Simulation summary

Task: estimate the r2SCAN result for Ti₂Cr₄Al₃C₃ [C2/c].
Answer: electric field gradient Vzz at Ti 0.73 ×10²¹ V/m², EFG asymmetry (Ti) 0.76, Ti NQCC (absolute value) 4.37 MHz and highest nuclear quadrupole resonance frequency of titanium 0.879 MHz

Task: estimate the r²SCAN+rVV10 result for CeCdBi₂ [I4/mmm].
Answer: Ce spin moment magnitude (with SOC) 1.08 μ_B and total spin moment M_spin with spin–orbit coupling (SOC) 1.12 μB per formula unit

Task: estimate the r2SCAN result for ordered Hf₀.₂Ti₀.₈Ru [P4/mmm].
Answer: plasma energy ħω_p 4.25 eV, square root of the mean-square Fermi velocity 6.85 ×10⁵ m/s, bulk resistivity × electron mean free path 19.3 ×10⁻¹⁶ Ω m², minimum plasma energy ħω_p 3.98 eV, maximum Drude plasma frequency 4.38 eV and resistivity–mean free path product along the best axis 18.4 ×10⁻¹⁶ Ω m²

Task: estimate the r2SCAN result for Ir-193 Moessbauer spectrometry of Rh₂IrAu [P4/mmm].
Answer: Ir Mössbauer isomer shift with respect to iridium metal 0.58 mm/s

Task: estimate the r2SCAN result for VWMo2 [P4/mmm].
Answer: minimum V–Mo interatomic distance 2.70 Å and minimum W–Mo interatomic distance 2.70 Å

Q: What does r2SCAN give for V₆RhCu [Pm3̄]?
A: The reflectance at 450 nm is 60 %, the reflectance at 550 nm is 68 %, the reflectance at 633 nm is 68 % and the reflectance at 650 nm is 68 %.

Q: What does HSE06 give for Fr3(B12H12)I [R-3m]?
A: The calculated band-gap energy is 5.28 eV.

Q: What does r²SCAN+U give for YbVO3 [P-1]?
A: The average volume of ytterbium atoms by Bader partitioning is 12.3 Å^3, the average volume of vanadium atoms by Bader partitioning is 7.3 Å^3 and the average volume of oxygen atoms by Bader partitioning is 11.7 Å^3.

Q: What does r2SCAN give for Ca2Zn2Sn3 [Cmcm]?
A: The average volume of calcium atoms by Bader partitioning is 15.6 Å^3, the average volume of zinc atoms by Bader partitioning is 19.0 Å^3 and the average volume of tin atoms by Bader partitioning is 35.0 Å^3.

Q: What does r²SCAN+rVV10 give for Cs3Pr2NdSe6 [C2/m] (remark: 4f levels left out)?
A: The E above hull is 2 meV atom⁻¹ and the density ρ is 5.20 g cm⁻³.

Task: estimate the r2SCAN result for Sr2GaGe [Amm2].
Answer: real permittivity ε′ at 633 nm 7.9 and optical dielectric constant (imaginary part, 633 nm) 18

Task: estimate the r2SCAN result for Y₄ZrAs₅ [I4/m].
Answer: Y 4d PDOS at EF (states/eV/Y atom) 0.25, Zr 4d PDOS at EF (states/eV/Zr atom) 0.64, As 4s PDOS at EF (states/eV/As atom) 0.002 and As 4p PDOS at EF (states/eV/As atom) 0.081